Calculated properties

NbW3S7Te (P3m1) was studied in GFN1-xTB (tight binding), where its mean density of states in a window of roughly ±0.4 eV centred on E_F equals 0.276 states/eV per atom, its G_H equals 26.87 GPa, its polycrystalline Young's modulus (Hill) equals 70.90 GPa, its elastic tensor component C11 equals 183.2 GPa, its elastic tensor component C12 equals 30.63 GPa and its elastic tensor component C13 equals 17.66 GPa.
Within DFT (PBEsol), MnPt9Au2 (P4/mmm) (-1.5% biaxial strain in the (100) plane) is found to have a mean density of states in a window of roughly ±0.4 eV centred on E_F of 0.969 states/eV per atom, a degree of spin polarisation around E_F of 8.45 %, a largest local magnetic moment (spin contribution) of 3.633 μ_B, an energy relative to the unstrained structure of 5.666 meV/atom and a mean biaxial stress (tension positive) of -4.121 GPa.
Within r2SCAN meta-GGA, Pt3Ni4Ge4 (P3m1) is found to have a mean density of states in a window of roughly ±0.4 eV centred on E_F of 0.420 states/eV per atom.
PtTeSe (P-3m1) was studied in vdW-DF, where its mean density of states in a window of roughly ±0.4 eV centred on E_F equals 0.352 states/eV per atom.
Within DFT-LDA, Cd3Al2O6 (R3m) is found to have a mean density of states in a window of roughly ±0.4 eV centred on E_F of 0.187 states/eV per atom.
Within DFT (PBEsol), Al5Te6 (C2/m) (on the lattice of In5Te6) is found to have a mean density of states in a window of roughly ±0.4 eV centred on E_F of 0.316 states/eV per atom, a G_H of 15.18 GPa, a polycrystalline Young's modulus (Hill) of 35.57 GPa, a Poisson's ratio (Hill) of 0.171, a longitudinal wave velocity of the polycrystalline aggregate of 2.902 km/s and a v_t (polycrystal) of 1.828 km/s.
Within DFT (PBEsol), TaGaF3 (Pm-3m) (on the lattice of VGaF3) (remark: doubtful: a missing or small moment may come from starting with too little spin, or none) is found to have a mean density of states in a window of roughly ±0.4 eV centred on E_F of 0.905 states/eV per atom.
CrWN2 (R3m) (spins up-up-down) was studied in DFT-LDA, where its mean density of states in a window of roughly ±0.4 eV centred on E_F equals 0.569 states/eV per atom, its degree of spin polarisation around E_F equals -9.13 % and its largest local magnetic moment (spin contribution) equals 1.787 μ_B.
Within r2SCAN meta-GGA, MnIrPt6 (I4/mmm) is found to have a mean density of states in a window of roughly ±0.4 eV centred on E_F of 0.982 states/eV per atom and a largest local magnetic moment (spin contribution) of 4.274 μ_B.
CoNi5Cu10 (Cmmm) was studied in TM, where its mean density of states in a window of roughly ±0.4 eV centred on E_F equals 0.941 states/eV per atom, its degree of spin polarisation around E_F equals -29.37 % and its largest local magnetic moment (spin contribution) equals 1.766 μ_B.
PuIn2 (Cmmm) was studied in MS1 (remark: not the ground state), where its mean density of states in a window of roughly ±0.4 eV centred on E_F equals 2.421 states/eV per atom and its largest local magnetic moment (spin contribution) equals 5.301 μ_B.
Co6LiZnGa4 (I4/mmm) (+1% biaxial strain in the (100) plane, other dimensions held) was studied in HSE06 hybrid DFT, where its mean density of states in a window of roughly ±0.4 eV centred on E_F equals 0.288 states/eV per atom, its energy relative to the unstrained structure equals 2.767 meV/atom and its mean biaxial stress (tension positive) equals 3.784 GPa.
Zr2MnCu (Immm) was studied in r2SCAN-L, where its mean density of states in a window of roughly ±0.4 eV centred on E_F equals 0.853 states/eV per atom.
Within GFN1-xTB (tight binding), NbW3S4Se4 (P-6m2) (-1% biaxial strain in the (0001) plane) is found to have a mean density of states in a window of roughly ±0.4 eV centred on E_F of 0.474 states/eV per atom.
Within BEEF-vdW, Ta3Ge (I-4) (-1.5% biaxial strain in the (001) plane) is found to have a mean density of states in a window of roughly ±0.4 eV centred on E_F of 0.646 states/eV per atom.
Within r2SCAN meta-GGA, Co2MnGa (Pm-3m) is found to have a mean density of states in a window of roughly ±0.4 eV centred on E_F of 0.838 states/eV per atom, a degree of spin polarisation around E_F of 1.73 %, a largest local magnetic moment (spin contribution) of 3.359 μ_B and a total energy with respect to the Fm-3m-ordered phase of 39.57 meV/atom. Experimentally, Co2MnGa (L21, Fm-3m) has an ordered moment of 3 μB (for Mn).
Rh5CuAl6 (Cmmm) was studied in WC, where its mean density of states in a window of roughly ±0.4 eV centred on E_F equals 0.388 states/eV per atom.
Within SG4, Mo15Ru (Pm-3m) (on the lattice of Ta15Ru) is found to have a mean density of states in a window of roughly ±0.4 eV centred on E_F of 0.905 states/eV per atom.
La3Zr3Pd8 (R3) was studied in HSE06 hybrid DFT, where its mean density of states in a window of roughly ±0.4 eV centred on E_F equals 0.517 states/eV per atom.
AgNCO (Pm) (Pm order with 0% unlike pairs) was studied in DFT-LDA, where its mean density of states in a window of roughly ±0.4 eV centred on E_F equals 0.149 states/eV per atom.
Within r2SCAN+SOC, Zr2WTi2C5 (R-3m) is found to have a mean density of states in a window of roughly ±0.4 eV centred on E_F of 0.230 states/eV per atom.
Zr3TiSe8 (R-3m) (at 1 GPa) was studied in DFT-LDA (remark: doubtful), where its mean density of states in a window of roughly ±0.4 eV centred on E_F equals 0.209 states/eV per atom.
Ni3GeSi2 (Pmm2) (+6.75% shear strain between [001] and [100]) was studied in LAK, where its mean density of states in a window of roughly ±0.4 eV centred on E_F equals 0.283 states/eV per atom.
Within DFT (PBEsol), Zr2Si (Pnma) (-1.2% biaxial strain in the (001) plane) is found to have a mean density of states in a window of roughly ±0.4 eV centred on E_F of 0.997 states/eV per atom, an energy relative to the unstrained structure of 4.038 meV/atom and a mean biaxial stress (tension positive) of -2.462 GPa.
Within DFT-LDA, r-TiAl2 is found to have a mean density of states in a window of roughly ±0.4 eV centred on E_F of 0.462 states/eV per atom.
Within r2SCAN meta-GGA, TiTa2NiAl8 (Fmmm) (Fmmm order with 80% unlike pairs) is found to have a mean density of states in a window of roughly ±0.4 eV centred on E_F of 0.445 states/eV per atom and a total energy with respect to the Pmm2-ordered phase of 40.06 meV/atom.
Mg6Zn4CdSi (Cmmm) was studied in r2SCAN meta-GGA (remark: doubtful), where its mean density of states in a window of roughly ±0.4 eV centred on E_F equals 0.295 states/eV per atom.
ScAl5As5Se (P1) was studied in DFT (PBEsol), where its mean density of states in a window of roughly ±0.4 eV centred on E_F equals 0.205 states/eV per atom.
Within DFT (PBEsol), Fe8GaN4 (I4/m) is found to have a mean density of states in a window of roughly ±0.4 eV centred on E_F of 0.987 states/eV per atom, a degree of spin polarisation around E_F of -27.24 % and a largest local magnetic moment (spin contribution) of 1.364 μ_B.
Within r2SCAN+D3(BJ), NbP6O12 (R-3) (+2.4% biaxial strain in the (0001) plane, other dimensions held) is found to have a mean density of states in a window of roughly ±0.4 eV centred on E_F of 0.289 states/eV per atom, an energy relative to the unstrained structure of 0.943 meV/atom and a mean biaxial stress (tension positive) of 0.780 GPa.
La6In3PSe2 (C2/m) was studied in r2SCAN meta-GGA, where its mean density of states in a window of roughly ±0.4 eV centred on E_F equals 0.619 states/eV per atom, its G_H equals 25.72 GPa, its polycrystalline Young's modulus (Hill) equals 66.75 GPa, its Poisson's ratio (Hill) equals 0.297, its longitudinal wave velocity of the polycrystalline aggregate equals 3.862 km/s and its v_t (polycrystal) equals 2.073 km/s.
Pd3AuIn5Sn3 (Cm) was studied in HSE06 hybrid DFT, where its mean density of states in a window of roughly ±0.4 eV centred on E_F equals 0.301 states/eV per atom.